First-principles data

Ni₁₇Si [No. 38], close pair by r2SCAN meta-GGA => D(E) averaged from about 0.4 eV below to about 0.4 eV above E_F 1.282 states/eV per atom, spin polarization near E_F -71.63 %, M_tot per cell 20.6 Bohr magnetons, maximum local spin moment 0.718 Bohr magnetons